ordered Sn0.875Si0.125 in P3m1, -1.5% biaxial strain parallel to (0001) by r²SCAN → lattice constant a 4.472 Å, lattice parameter c 15.00 Å, ρ_calc 5.489 g cm⁻³, average distance from each atom to its closest neighbor 2.733 Å, min. Si–1NN distance 2.624 Å, distance from Si to its farthest first-shell neighbor 2.694 Å